Calculated properties

compound  symmetry  case  theory  remark  result
ScPt₅Zn₄  #123  (110) slab, 8.2 Å film  r²SCAN+SOC  doubtful  density of electronic states g(E) within roughly 0.2 eV on either side of the Fermi level 0.463 states/eV per atom
Hf₂Sb  #139  (001) slab, 9.4 Å film  HSEsol  -  calculated band-gap energy 0.00 eV
Au₃Ag₇Zn  #143  neutral Zn antisite on the Ag site (Zn(Ag)) (next to 9 Ag and 3 Au), 33-atom cell  LDA  doubtful  density of electronic states g(E) within roughly 0.4 eV on either side of the Fermi level 0.258 states/eV per atom
EuHfS₃  #62  (001) slab, 12.9 Å film  r²SCAN  -  specific surface energy 0.74 J m-2
Nb₄Rh  #166  neutral C at an interstitial site (Cᵢ), 35-atom cell  GGA-PBEsol  -  density of electronic states g(E) within roughly 0.4 eV on either side of the Fermi level 0.876 states/eV per atom
Na₃Ca₂TaO₆  #70  neutral Ca vacancy defect (Vac(Ca)), 24-atom cell  r²SCAN  -  mean radial displacement of the defect's first coordination shell (positive outward) 0.158 Å; maximum displacement of a host atom from its unrelaxed position 0.264 Å
InSbF₆  #12  substitutional Ti impurity at the In site (Ti(In)), 1 in 4  HSE  doubtful: it relaxed to a cell whose proportions differ from the given one's by over 8%  substitutional energy -4.08 eV
Na5InO4  Pmmn  F substituting for O (site 1 of 2), 1 in 16  r²SCAN  -  cell parameter a 7.397 Å; b 7.632 Å; length of lattice vector c 5.469 Å; average of the 6 shortest interatomic distances from the doping site 2.432 Å; ΔV/V (per-atom volumes) 1.530 %